Computed values

Formula & Symmetry & System & Functional & Remark & Result \\
\hline
4H-SiC & P63mc & Ge on Si's site next to a vacancy of Si, on the hexagonal site of Si and the hexagonal site of Si, net spin 3 μB at charge -1 and 2 μB at charge -2, in a metastable form at charge -2 & HISS + one-dimensional multiphonon theory with HSE06 coupling & the spin is unsure; the pair isn't bound at some charges; from an extrapolated curve; such values missed their lab check badly, and real capture can be far faster & direct multiphonon capture cross-section at 300 K (electron capture at charge -1) 2.7e-18 cm² \\
the aqueous cleavage of the Si-Br bond of Si(SiH3)3-Br (a cluster model of silicon after a halogen's etch) by HF2⁻ & - & 6 further explicit waters, etchant at 1 mol/L, associative path & ωB97M-V/SMD//B3LYP-D4 & this method missed its lab check; no saddle was found, so a constrained structure stands in for it & Gibbs energy of the second transition state relative to the separated reactants (Si-Br breaks, 25 °C) -13.0 kJ/mol \\
non-crystalline In–Ga–Zn oxide with [In]:[Ga]:[Zn] = 1:1:2 & - & O atom (bonded to 2 In and 2 Zn; 2.59 Å from the defect) at interstitial H (charge -1; as a hydroxyl; nearest metals Zn at 2.5 Å, Zn at 2.6 Å, Zn at 2.6 Å, Zn at 2.6 Å and In at 2.7 Å) & r2SCAN & not checked against measurements; a learned potential made the glass; it may ionize in a larger cell; metals trap two of the electrons, and in HSE06 such forms are almost never as stable as charge +1; includes a lasting rearrangement of the glass; without the cell's charged background, about 0.2 eV higher per unit of positive charge; with the core hole its sign may differ & initial-state O 1s binding-energy shift (relative to its element's mean in the defect-free film) -0.15 eV; initial-state O 1s binding-energy shift (relative to the same atom without the defect) 0.03 eV \\
wurtzite GaN & - & Cd substitutional on Ga adjacent to a Si substitutional on Ga, charge +1, spin 1/2, about C1 symmetry, nucleus: Ga with 4 N at 1.93 to 1.95 Å, 1.95 Å from the atom with the most spin, the higher in isotropic coupling's size of 2 such & HSE06 & the isotropic part lacks core polarization & isotropic ⁶⁹Ga hyperfine coupling a -86.2 MHz; axial ⁶⁹Ga hyperfine coupling b (A∥ = a + 2b) 1.23 MHz \\
HCOOH* → HCO* + OH* on Ru(0001) precovered with 5.9 Cl atoms/nm² & - & slab cell with a surface area of 1.02 nm² & optB88-vdW//rev-vdW-DF2 & the same calculation in rev-vdW-DF2 missed its lab check on clean surfaces' barriers; the barrier may be too high, as the path starts above the reactants' lowest state & activation barrier from the adsorbed reactant 0.89 eV; reverse activation barrier from the separately adsorbed products 0.78 eV; energy of the transition state less that on the clean surface, both relative to the gas 0.56 eV \\
hydroxylated ($\bar{1}$11) face of monoclinic-phase HfO$_{2}$ bearing 2.3 terminal and 2.3 bridging OH groups per square nanometer & - & surface Hf atom (bonded to 6 O, and to N of the adsorbate; 1.8 Å below the adsorbate-free surface's top heavy atom) beside intact adsorbed MeNH2, adsorbed at an areal density of 0.76/nm² & r2SCAN+rVV10 & - & shortest bond length Hf-O 2.07 Å; longest bond length Hf-O 2.24 Å; bond length Hf-N (to the adsorbate) 2.35 Å \\
gaseous IrF5 & - & name: iridium pentafluoride & G0W0@ωB97X-D3(BJ)//ωB97X-D3(BJ) & not checked against measurements & binding energy of occupied level 7 (counted from the highest, with levels of like energy grouped) 16.1 eV; binding energy of occupied level 8 (counted from the highest, with levels of like energy grouped) 16.5 eV; binding energy of occupied level 9 (counted from the highest, with levels of like energy grouped) 16.5 eV; binding energy of occupied level 10 (counted from the highest, with levels of like energy grouped) 16.9 eV; binding energy of occupied level 11 (counted from the highest, with levels of like energy grouped) 17.2 eV; binding energy of occupied level 12 (counted from the highest, with levels of like energy grouped) 18.0 eV \\
bare Pt(111) slab & - & O atom (bonded to 3 Pt of the surface) of the adsorbed product of the step OH* → O* + H* (earlier: OH is adsorbed alone), adsorbed at an areal density of 0.94/nm² & r2SCAN+rVV10 & the program warned about the relaxation's electronic state; the product may have lower forms & shortest bond length O-Pt (to the surface) 2.02 Å; longest bond length O-Pt (to the surface) 2.03 Å; height above the adsorbate-free surface's top heavy atom 1.1 Å \\
2H-WS$_{2}$ & #194 & C substitutional on S adjacent to a C substitutional on S, 2H polytype, at the measured lattice, charge -2, D3h symmetry, local vibrational mode: the 2nd highest of 5, shared by the defect's C and C, 2-fold degenerate & r2SCAN & - & share of the mode's kinetic energy (on the other of the defect's two C) 0.54; share of the mode's kinetic energy (on one of the defect's two C) 0.45 \\
bare (001) surface of the monoclinic polymorph of ZrO$_{2}$ & - & ordered monolayer of the sulfonic acid C6H6O3S (R-SO3H → RSO3* + H*, R = phenyl, H* on a surface anion), coverage 2.48 molecules nm⁻², 2 per surface cell & rev-vdW-DF2 & this kind of calculation missed its lab check; such changes were mostly too negative; the surface may rebuild to a lower form; includes a rearrangement of the surface & change in work function on coating (the step in the vacuum level, with no band bending) -0.96 eV \\
In substituting for As near the interface between HfO$_{2}$ and In-terminated InAs(001) & - & 8.2 Å from interface 1 toward the InAs bulk, top cation-terminated (001) InAs/HfO$_{2}$ boundary, bonds to 4 In & HSE06 & one site in one model & net spin moment (charge state -2) 0.00 μB; length of the In atom's shortest bond, to In (charge state -2) 2.665 Å; intrinsic atomic orbital (IAO) charge of the In atom (charge state -2) -0.40 e \\
B-Ta$_{2}$O$_{5}$ & #15 & La substitutional on Ta & r2SCAN & this charge state isn't settled & distance from the La atom to its nearest neighbour, O (charge +4) 2.24 Å; displacement of the La atom from the lattice site (charge +4) 0.58 Å \\
α-Al2O3 & R-3c & La on Al's site next to a vacancy of O, net spin 1 μB at charge +1 and 0 μB at charge 0 & DD-r2SCAN & such values missed their lab check & vertical emission energy if radiative (electron capture at charge +1) 2.79 eV; vertical photoionization energy (electron release from charge 0) 5.73 eV; vertical emission energy if radiative (hole capture at charge 0) 4.42 eV; vertical photoionization energy (hole release from charge +1) 7.36 eV \\
amorphous Ga-Zn oxide (Ga:Zn = 1:2) & - & Zn atom (bonded to 4 O; 3.00 Å from the defect) at interstitial H (charge -1; as a hydroxyl; nearest metals Ga at 2.4 Å, Ga at 2.6 Å, Zn at 2.6 Å, Zn at 2.8 Å and Zn at 3.0 Å) & LAK on r2SCAN geometries & such values missed their lab check; a learned potential made the glass; metals trap two of the electrons, and in HSE06 such forms are almost never as stable as charge +1 & quadrupole coupling C_Q of ⁶⁷Zn 25.3 MHz \\
amorphous In-Ga-Zn oxide (In:Ga:Zn = 1:4:1) & - & Ga atom (bonded to 4 O; to 5 O without the defect; 2.18 Å from the defect) at an O vacancy with one H 2.5 Å away (charge +1; as H on metal; the missing O was bonded to 3 Ga; the metals nearest to the vacant site are Ga at 1.8 Å, Ga at 2.2 Å, Ga at 2.3 Å, Zn at 2.8 Å and Ga at 3.1 Å) & LAK on r2SCAN geometries & such values missed their lab check; a learned potential made the glass & quadrupole coupling C_Q of ⁷¹Ga 17.9 MHz \\
vitreous SrTiO$_{3}$ & - & reaction Sr-O + H2 → Sr-H + H-O of one molecule with one Sr-O bond, 3 typical bonds, averaged & r2SCAN+rVV10 & barely checked against measurements; a learned potential made the glass; probably about 0.2 eV too low, to judge by coupled cluster on molecules; the search is unsure in glasses with a metal; reducing the cations instead may be far more favourable; many such bonds gave no path; at some sites the attacked bond doesn't fully break & transition-state energy (relative to the free gas and the empty glass) 1.65 eV \\
CuAl$_{2}$ & #140 & randomly placed Ag atoms on Al sites, mean over directions with stationary atoms, defect-to-lattice-site ratio 11.9:100, or 18% of the aluminum positions & PBEsol + Kubo-Greenwood & - & residual resistivity 28.5 μΩ cm; residual resistivity per defect concentration 2.4 μΩ cm per % of sites \\
reaction [Y(C$_{6}$H$_{4}$O$_{2}$)(H$_{2}$O)$_{7}$]⁺ + C$_{6}$H$_{4}$O$_{2}$²⁻ ⇌ [Y(C$_{6}$H$_{4}$O$_{2}$)$_{2}$(H$_{2}$O)$_{4}$]⁻ + 3 H$_{2}$O in aqueous solution & - & ligand, in any protonation state: catecholate & r2SCAN-D4/SMD//B3LYP-D4 with no outer waters & the same calculation in ωB97M-V/SMD missed its lab check; the method's mean absolute error on like measurements is 10.1 log units & log10 of the binding constant at 25 °C 21.5 \\
vitreous TiO$_{2}$ & - & one N2 molecule, lowest-energy solute site in one amorphous cell, centred 2.07 Å from the nearest atom of the solute-free host, minimum solute–host separation r(N–Ti) = 2.43 Å & rev-vdW-DF2 on r2SCAN+rVV10 geometries & not checked against measurements; a learned potential made the glass & solution energy (from the free gas, negative if bound) 1.31 eV \\
silanol-terminated alpha-cristobalite SiO$_{2}$ (101) surface, 4.9 OH nm⁻², all single silanols & - & etch step (*NH)3SiF + CH3F(g) → (*NH)2SiF2 + *NH(CH3) (CH3F breaking the Si-N back bond; NH in place of three of the site's O neighbours), 1.63 nm² slab cell & RPBE//r2SCAN+rVV10 & r2SCAN+rVV10 missed its lab check on barriers & reverse barrier (from an intermediate) 2.62 eV \\
Zn2SnO4 (P4122) with W on 6.25% of the Zn sites (1.5×10²¹ cm⁻³) & - & periodic array of neutral dopants, site beside 6 O, at the undoped r2SCAN lattice, site symmetry 2, no spin-orbit coupling & TASK on r2SCAN geometries & the same calculation in HSE06 missed its lab check & calculated change in the band gap (undoped host with as many electrons in jellium) -0.055 eV; rise of the absorption edge (undoped host with as many electrons in jellium) 1.244 eV; optical effective mass (undoped host with as many electrons in jellium) 0.481 m_e; unscreened plasma energy (undoped host with as many electrons in jellium) 2.10 eV \\
Ta2C & P-3m1 & Cr migration by the vacancy mechanism, on Ta's site, paired with a vacancy of Ta & PBEsol on r2SCAN geometries & not checked against measurements & solute-vacancy binding energy (positive if they attract) 0.11 eV \\
amorphous In-Ga oxide (In:Ga = 1:2) & - & In atom (neighbours O at 2.03, 2.11, 2.13, 2.18 and 2.19 Å; nearest metal Ga at 3.18 Å; 2.44 Å from the defect) at an O vacancy (charge +2; the missing O was bonded to 2 In and 2 Ga; nearest metals Ga at 2.3 Å, In at 2.4 Å, Ga at 2.4 Å, In at 2.4 Å and Ga at 3.3 Å) & r2SCAN ΔSCF & not checked against measurements; a learned potential made the glass; without the cell's charged background, about 0.2 eV higher per unit of positive charge & core-level In 3d binding-energy shift (relative to its element's mean in the defect-free film) 0.10 eV \\
a-InZnO (In:Zn = 1:5) & - & Zn atom (bonded to 5 O at 1.89 to 2.46 Å), defect-free, melt-quenched sample 4 & HSE06 on r2SCAN geometries & such values missed their lab check; a learned potential made the glass & quadrupole coupling C_Q of ⁶⁷Zn -20.9 MHz \\
oxidative addition reaction Mo(C$_{6}$H$_{6}$)(CO)$_{2}$ + H$_{2}$O → MoH(C$_{6}$H$_{6}$)(OH)(CO)$_{2}$ in the gas phase & - & - & PW6B95-D3(BJ)//ωB97X-D3(BJ) & the same calculation in ωB97M-V missed its lab check on transition metals' reaction enthalpies; the path may end in a higher isomer of the product & reaction enthalpy at 298 K -41.0 kJ/mol \\
Cu at the Σ5 symmetric tilt grain boundary with [001] tilt axis and (310) GB plane in bcc W & - & solute on the W site 1.2 Å away from the interface plane, boundary area of 0.79 nm² per solute atom & r2SCAN & this method missed its lab check & segregation energy from a substitutional site in bulk W (negative if bound) -0.75 eV \\
penetration of atomic phosphorus into the silicon-terminated (021) surface of ZrSi$_{2}$ & - & c shortest, b longest axis, 1.6 P nm⁻², surface minimum → subsurface minimum no more than 2.58 Å deep & rev-vdW-DF2 & not checked against measurements; rough, as the saddle is mainly a motion of other atoms; the saddle leads to a state with a displaced host atom & zero-point correction to the barrier 0 eV; rate prefactor (300 °C) 2.4e+12 s⁻¹ \\
the gas-phase abstraction ScCp2Cl + SiCl3 → ScCp2 + SiCl4 & - & - & transition-state theory with Eckart tunneling on PBE0-D3(BJ)//ωB97X-D3(BJ) & not checked against measurements; in ωB97M-V at 300 °C it's limited by the products' separation, so only an upper bound; overstated, as the saddle lies below the reactants & log10 of the rate constant in cm³ molecule⁻¹ s⁻¹ (100 °C, high-pressure limit) -15.1; log10 of the rate constant in cm³ molecule⁻¹ s⁻¹ (200 °C, high-pressure limit) -14.2; log10 of the rate constant in cm³ molecule⁻¹ s⁻¹ (300 °C, high-pressure limit) -13.6; log10 of the rate constant in cm³ molecule⁻¹ s⁻¹ (400 °C, high-pressure limit) -13.2 \\
ZrO$_{2}$ (Pca2₁) doped with Ce at 12.5% of the cation sublattice & - & coherent with the (111) plane of the polar phase at -2% biaxial strain, in its own most stable orientation, one SQS supercell (Zr$_{28}$Ce$_{4}$O$_{64}$) & PBEsol & not checked against measurements & energy relative to the polar Pca21 film -0.4 meV per formula unit \\
the reaction CF3C(O)CO* → CC(CF3)O* + O* on Ir(100) & - & - & rev-vdW-DF2 & this method missed its lab check & activation barrier from the adsorbed reactant 0.92 eV \\
zinc-blende Si$_{0.5}$Ge$_{0.5}$ & - & Zn substitutional on Si, an ordered alloy, charge -1, spin 1/2, about Cs symmetry, nucleus: Ge with 4 Si at 2.40 to 2.41 Å, 3.89 Å from the atom with the most spin, mean of 2 alike & PBEsol on HSE06 geometries & probably depends on the cell's size & net spin on the atom (in its Voronoi cell) 0.023 electrons \\
reaction Ni(acac)2* → Ni(CH3C(O)CHC(CH2)O)(acac)* + H* on Ni/Si-terminated NiSi(111) precovered with 3.9 CH3 per nm² & - & 1.54 nm² cell, acac: acetylacetonate & r2SCAN+rVV10//rev-vdW-DF2 & the same calculation in rev-vdW-DF2 missed its lab check on clean surfaces' barriers & activation barrier from the adsorbed reactant 1.23 eV \\